According to DFT-LDA, the (010) face of Hg₃STe₂ in Imm2 (6.7 Å slab) (remark: doubtful: it includes the strain energy of another functional's geometry) has a surface energy of 0.29 J/m2.

According to HSE06 hybrid DFT, the (110) face of Mo₃Ge₂Si₄ in I4/mmm (9.1 Å slab) (remark: doubtful: it includes the strain energy of another functional's geometry) has a surface energy of 2.31 J/m2.

At the r2SCAN meta-GGA level, the (100) face of Rh₂PdSn in I4/mmm (4.1 Å slab) shows a surface energy of 1.74 J/m2.

According to HSE06 hybrid DFT, the (111) face of L12 VRh₃ (8.7 Å slab) (remark: doubtful: it includes the strain energy of another functional's geometry) has a surface energy of 2.53 J/m2.

According to PET-OMat-S (machine-learned potential), the (100) face of rammelsbergite (NiAs₂) in Pnnm (4.7 Å slab) has a surface energy of 1.21 J/m2.

At the r2SCAN meta-GGA level, the (110) face of HfNi₂Te₃ in C2/m (11.2 Å slab) shows a surface energy of 0.50 J/m2.

According to r2SCAN meta-GGA, the (112̄0) face of BaPdAgZn in R3m (4.5 Å slab) has a surface energy of 0.74 J/m2.

According to BLYP, the (001) face of Sn₄OF₆ in P2₁2₁2₁ (8.0 Å slab) (remark: doubtful: it includes the strain energy of another functional's geometry) has a surface energy of 0.05 J/m2.

At the r2SCAN meta-GGA level, the (110) face of MgY₂F₈ in C2/m (11.0 Å slab) shows a surface energy of 1.14 J/m2.

At the SevenNet-l3i5 (machine-learned potential) level, the (110) face of Y₄ScAu₅ in P4/mmm (7.4 Å slab) shows a surface energy of 0.69 J/m2.

At the DFT (PBEsol) level, the (100) face of BeCd₃S₄ in I4̄2m (5.6 Å slab) shows a surface energy of 1.11 J/m2.

At the SG4 level, the (001) face of CuSn₂ in Pnma (5.9 Å slab) (remark: doubtful: it includes the strain energy of another functional's geometry) shows a surface energy of 0.51 J/m2.

At the PBEsol+U+SOC level, the (110) face of Gd₂AgZn in P4/mmm (10.1 Å slab) (remark: doubtful: it includes the strain energy of another functional's geometry) shows a surface energy of 1.11 J/m2.

At the PET-MAD-S 1.6 (machine-learned potential) level, the (101̄0) face of Nb₂PtAl₃ in P6₃/mmc (4.5 Å slab) shows a surface energy of 2.11 J/m2.

According to r2SCAN+rVV10, the (010) surface of HPbOI in Pnma (6.3 Å film) (remark: doubtful: it includes the strain energy of another functional's geometry) has a surface energy of 0.40 J/m2.

According to HSE06 hybrid DFT, the (100) surface of Sr2PtZn in P21/m (11.5 Å film) (remark: doubtful: it includes the strain energy of another functional's geometry) has a surface energy of 0.49 J/m2.

According to HSE06 hybrid DFT, the (110) face of Y₃Au₂Ga in P4/mmm (7.5 Å slab) (remark: doubtful: it includes the strain energy of another functional's geometry) has a surface energy of 1.10 J/m2.

At the DFT (PBEsol) level, the (110) face of V₅MnFe₄ in P4/mmm (4.0 Å slab) shows a surface energy of 2.75 J/m2.

According to MACE-MPA-0 (machine-learned potential), the (010) surface of RbCaBrI2 in P21/m (6.9 Å film) has a surface energy of 0.20 J/m2.

At the PET-OMAD-S (machine-learned potential) level, the (100) face of PdZrSb₂ in P4/nmm (6.3 Å slab) shows a surface energy of 1.02 J/m2.

At the MACE-MPA-0 (machine-learned potential) level, the (010) face of Ir₇Rh₃ in C2/m (7.6 Å slab) shows a surface energy of 2.70 J/m2.

According to PET-OMat-S (machine-learned potential), the (112̄0) face of Ta₂VO₆ in P3̄1m (10.3 Å slab) has a surface energy of 1.22 J/m2.

At the r2SCAN+SOC level, the (010) surface of Hf4TiC2N3 in Immm (9.0 Å film) (remark: doubtful: it includes the strain energy of another functional's geometry) shows a surface energy of 1.60 J/m2.

According to r2SCAN+D3(BJ)-ATM+SOC, the (001) face of Sc₆Ru₅Ge in Immm (13.5 Å slab) (remark: doubtful: it includes the strain energy of another functional's geometry) has a surface energy of 2.43 J/m2.